Calculated properties

formula	space group	functional	remark	result	experiment
GaLa2Ca	P4/mmm, no. 123	r2SCAN meta-GGA	-	magnetization M 0.00 μB/atom	-
Ru2Si	P-62m, no. 189	r2SCAN meta-GGA	-	density 9.53 g/cm3; decomposition energy (negative if stable) 111 meV/atom; cohesive energy (E_coh) 6.08 eV per atom; DOS at the Fermi level 0.61 per eV per atom	Ru2Si (orthorhombic, Pnma): density 9.75 g/cm³
NpHfC2	R-3m	r2SCAN meta-GGA	-	maximum on-site magnetic moment 2.45 Bohr magnetons; saturation magnetization 0.00 T; abs(P(EF)) 0.00 %; energy by which FM order is favored over the best competing order -21 meV per magnetic atom	-
Sc3Gd5O12	R-3, no. 148	r2SCAN meta-GGA	the magnetic order is undecided	maximum on-site magnetic moment 6.84 Bohr magnetons; saturation magnetization 0.00 T; energy by which FM order is favored over the best competing order -3 meV per magnetic atom	-
Bi3LiO3SICl (001) surface	P2_1/m, no. 11	r2SCAN+rVV10	-	surface energy per unit area 0.14 J/m²	-
BaSiTeSe2 (001) surface	Pnma, no. 62	r2SCAN meta-GGA	-	ionisation energy 5.01 eV	-
Ba2MgAl5Si2	P-4m2	r2SCAN meta-GGA	-	incompressibility 56 GPa	-
Ni16LiGe15	Pm, no. 6	r2SCAN meta-GGA	-	G-modulus 61 GPa; Young's modulus (Y) 161 GPa	-
Zr3O	P6_3/mcm, no. 193	r2SCAN meta-GGA	-	incompressibility 133 GPa	-
Al8Pd4Ce	I4/mmm, no. 139	r2SCAN meta-GGA	-	incompressibility 128 GPa	-
SnYSi	Cmcm, no. 63	r2SCAN meta-GGA	with most of the surface rearranged	Wulff-averaged surface energy 0.80 J/m²; relative area of the most exposed facet family in the Wulff construction 32 %; equilibrium crystal shape (ECS) flatness 1.02; elongation of the equilibrium crystal habit 1.26; sphericity of the equilibrium crystal shape 0.93; ΔEf (5 nm particle) -0.452 eV per atom	-
La6W7O30	R-3	r2SCAN+U	-	volume 13.2 Å³/atom	-